Calculated properties

- F occupying the oxygen site in underdense a-InGaZnO₄ (ρ = 5.24 g cm⁻³), oxygen site, original nearest neighbors: Ga 1.83 Å, Zn 1.98 Å, In 2.05 Å: HISS (remark: a learned potential made the glass; not checked against measurements; one site in one model) reaction energy for filling the oxygen vacancy with ½F₂ (charge state 0 → +1, Fermi level at the CBM, negative if favorable) -3.63 eV, reaction energy for filling the oxygen vacancy with ½F₂ (charge state +2 → +1, Fermi level at the CBM, negative if favorable) -5.55 eV